Calculated properties

Compound	Space group	Case	Functional	Remark	Result
CaSi	Cmcm	randomly placed Ca atoms on Si sites, 6.2 per 100 lattice sites, or 12% of the Si sites	PBEsol	many defects may have changed form on relaxing	typical spacing from one silicon atom to the closest other silicon atom 2.45 angstrom; typical interatomic distance from silicon to the closest calcium atom 2.97 angstrom; typical spacing from one calcium atom to the closest other calcium atom 3.38 angstrom
Hf2Si	I4/mcm	anti-site disordering, chemical long-range order 0.74 on a scale from 0 for random to 1 for ordered	PBEsol	-	typical spacing from one silicon atom to the closest other silicon atom 2.55 angstrom; typical interatomic distance from silicon to the closest hafnium atom 2.70 angstrom; typical spacing from one hafnium atom to the closest other hafnium atom 2.90 angstrom